intermetallic Sc₅Pt₆In [#71] by DFT-r2SCAN → formation energy -1.2 eV/atom
intermetallic Y₅Ir₂In [#140] by DFT-r2SCAN → net magnetic moment μ 0.1 Bohr magnetons per atom
C₁₅H₁₄N₂O₂ [#2] by DFT-HSE06 → computed smallest direct gap 4.53 eV, computed band gap with SOC 4.43 eV
D024 ZrPd3 [P63/mmc] by DFT-r2SCAN → R(450 nm) 62 %, R(550 nm) 61 %, R(633 nm) 57 %, R(650 nm) 56 %
intermetallic NbRhZn₂ [#216] by DFT-r2SCAN (remark: metallic, and in good metals electrons carry most of the heat) → B/G 4.81, longitudinal wave speed cL 4.99 km s⁻¹, shear wave velocity 2.01 km s⁻¹, average elastic wave velocity vm 2.28 km s⁻¹, θD 277 K, κ_min 0.84 W/m·K
Y3C5 [P4/mmm] by DFT-r2SCAN → n(Y 4d) per atom summed over filled states 1.8, occupied Y 4d band center relative to the Fermi level -3.56 eV, n(C 2p) per atom summed over filled states 3.2, occupied C 2p band center relative to the Fermi level -4.77 eV
bismuth manganese oxide (BiMnO₄) [#13] by r2SCAN+U → n(O 2p) per atom summed over filled states 4.9, normalized first moment of the occupied O 2p projected density of states about the VBM -2.93 eV
intermetallic ScMgAl [#194] by DFT-r2SCAN → EFG Vzz (Sc) -1.61 ×10²¹ V/m², electric field gradient asymmetry η at the scandium nucleus 0.00, Sc quadrupolar coupling constant CQ (absolute value) 8.58 MHz, highest nuclear quadrupole resonance frequency of scandium 1.84 MHz, EFG Vzz (Mg) 0.01 ×10²¹ V/m², EFG Vzz (Al) -0.44 ×10²¹ V/m²
MgZn4Co6O16 [Cm] by DFT-HSE06 → computed smallest direct gap 0.89 eV
intermetallic MnCoNiIn [#216] by DFT-r2SCAN → average Bader charge of Mn 0.55 e, average Bader charge of Co -0.30 e, average Bader charge of Ni -0.52 e, average Bader charge of In 0.27 e
intermetallic MgRh₃Ga₂ [#123] by DFT-r2SCAN → n(Rh 4d) per atom summed over filled states 8.5, occupied Rh 4d band center relative to the Fermi level -2.55 eV, n(Ga 4s) per atom summed over filled states 1.0, occupied Ga 4s band center relative to the Fermi level -7.64 eV, n(Ga 4p) per atom summed over filled states 2.1, occupied Ga 4p band center relative to the Fermi level -4.23 eV
dysprosium cobalt silicide (DyCo₂Si₂) [#139] by DFT-r2SCAN → R(450 nm) 42 %, R(550 nm) 42 %, R(633 nm) 49 %, R(650 nm) 50 %
Ca2GaAlO5 [Ima2] by DFT-HSE06 → computed smallest direct gap 4.48 eV, computed band gap with SOC 4.48 eV
intermetallic VWNi₆ [#25] by DFT-r2SCAN → computed band gap with SOC 0.00 eV
AgIn2Ga [P4/mmm] by DFT-r2SCAN → ratio of absorption cross-section to particle volume for a small sphere suspended in water at wavelengths of 400 to 700 nm 4.3 μm²/μm³, ratio of absorption cross-section to particle volume for a small sphere suspended in water at wavelengths of 700 to 1350 nm 1.2 μm²/μm³
GeLi₂MnO₄ [#31] by r2SCAN+U shifted to the HSE06 gap → refractive index na at 589 nm 1.77, real part of the refractive index for E ∥ b at 589 nm 1.76, refractive index along the c axis at 589 nm 1.77
intermetallic MgIn₁₂Bi₃ [#123] by DFT-r2SCAN → In–In nearest-neighbor distance 3.24 angstrom, distance between the nearest magnesium and indium atoms 3.24 angstrom, distance between the nearest indium and bismuth atoms 3.31 angstrom
rubidium indium bromide (RbInBr₃) [#147] by r2SCAN+rVV10 → elastic stiffness C11 24.8 GPa, elastic stiffness C12 10.9 GPa, elastic stiffness C13 9.4 GPa, elastic stiffness C33 27.6 GPa, elastic stiffness C44 6.7 GPa, elastic stiffness C14 2.9 GPa
rubidium plutonium sulfide (RbPuS₄) [#125] by r2SCAN shifted to the HSE06 gap → refractive index n (λ → ∞) 2.34, high-frequency dielectric constant 5.45, n(589 nm) 2.80, long-wavelength Δn 0.434, birefringence value (Δn) at λ = 589 nm 1.116, direct absorption onset at α = 1 μm⁻¹ 2.18 eV
Pa₆C₅H [#12] by DFT-r2SCAN → cell volume per atom 16 Å³/atom
La2MgPd4Sb3 [P-4m2] by DFT-r2SCAN → La 5d projected DOS at the Fermi level (states/eV per La atom) 0.82, La 4f projected DOS at the Fermi level (states/eV per La atom) 0.11, Pd 4d projected DOS at the Fermi level (states/eV per Pd atom) 0.22, Sb 5s projected DOS at the Fermi level (states/eV per Sb atom) 0.027, Sb 5p projected DOS at the Fermi level (states/eV per Sb atom) 0.37
C₁₇H₁₅BrO₃S [#2] by r2SCAN+rVV10 shifted to the HSE06 gap → refractive index at 589 nm in a direction 29° from the a axis 1.72, n (λ = 589 nm, E at 24° to c) 1.85, principal refractive index at 589 nm (39° from b) 2.02
PtSSe₂Y₄ [#10] by DFT-r2SCAN → λ at the reflectance dip 400 nm, reflectance at the dip 21 %
intermetallic SrMg₉Pd₃ [#12] by DFT-r2SCAN → Sr 4d projected DOS at the Fermi level (states/eV per Sr atom) 1.12, Pd 4d projected DOS at the Fermi level (states/eV per Pd atom) 0.12
lanthanum magnesium germanide (LaMg₂Ge₂) [#139] by DFT-r2SCAN → n(Ge 4p) per atom summed over filled states 3.6, occupied Ge 4p band center relative to the Fermi level -2.59 eV
N₂P₂Th₃ [#166] by DFT-r2SCAN → distance between the nearest thorium and nitrogen atoms 2.36 angstrom, distance between the nearest thorium and phosphorus atoms 2.88 angstrom
holmium ruthenium germanide (HoRu₂Ge₂) [#139], 99Ru Mössbauer parameters by DFT-r2SCAN → Ru Mössbauer shift δ (w.r.t. Ru metal) -0.45 mm/s, signed quadrupole coupling constant (QCC) of Ru 0.35 mm/s, EFG Vzz (Ru) 4.54 ×10²¹ V/m², electric field gradient asymmetry η at the ruthenium nucleus 0.00
MgZn2TeO6 [C2/c] by DFT-r2SCAN → electron effective mass 0.36 m_0
palladium gallium selenide (Pd₆GaSe₂) [#107] by DFT-r2SCAN → CIELAB lightness 83, a* coordinate in CIELAB color space 2, color parameter b* 2, chroma C* 3
bismuth scandate (BiScO₃) [#160] by DFT-r2SCAN → hole effective mass in the ab plane 1.4 m_0, hole effective mass along [001] 2.9 m_0
vanadium ruthenium phosphide (VRu₂P) [#63] by DFT-r2SCAN → average Bader volume of V 9.4 Å3, average Bader volume of Ru 15.1 Å3, average Bader volume of P 12.6 Å3
lithium barium beryllium oxide (Li₂BaBe₄O₆) [#130] by DFT-r2SCAN → electron mass m* in the basal (ab) plane 1.2 m_0, me* along c 4.1 m_0